Computed values

| compound | symmetry | theory | remark | formation enthalpy [eV per atom] |
|---|---|---|---|---|
| AlIr2W | P4/mmm, no. 123 | r²SCAN+SOC | doubtful: it includes the strain energy of another functional's geometry | -0.64 |